First-principles data

compound, case, theory, fraction of the mode's kinetic energy on a nearby Si atom (smaller contribution of 2 such atoms), polar angle θ of the displacement relative to c (defect O) [degrees]
4H-carborundum, "defect pair of a hydrogen interstitial and an oxygen interstitial, 4H polytype, charge +1, Cs symmetry, local vibrational mode: the 6th highest of 7, in a phonon gap", r²SCAN, 0.02, 41